According to r2SCAN, YZnAsO (P4/nmm) has a formation energy of -2.04 eV per atom.

According to r2SCAN+rVV10, SnNa2Se3 (Cc) has a formation energy of -0.90 eV per atom.

According to r2SCAN+U, CsFeO2 (Fd-3m) has a formation energy of -1.76 eV per atom.

At the r2SCAN level, Mo3P7 (Im-3m) shows a formation energy of -0.32 eV per atom.

According to r2SCAN, WUO6 (R-3) has a formation energy of -2.72 eV per atom.

When Ca3N2 (Ia-3) is measured, the formation enthalpy is -108.2 kcal/mol (298 K). According to r2SCAN, calcium nitride (R-3c) has a formation energy of -0.94 eV per atom.

As measured, CaSO4 (anhydrite (insoluble), Cmcm) has a formation enthalpy of -342.76 kcal/mol, or -2.4773 eV/atom (298 K). According to r2SCAN, calcium sulfate (I-42m) has a formation energy of -2.37 eV per atom.

According to r2SCAN, TaSr5KO8 (I4mm) has a formation energy of -2.93 eV per atom.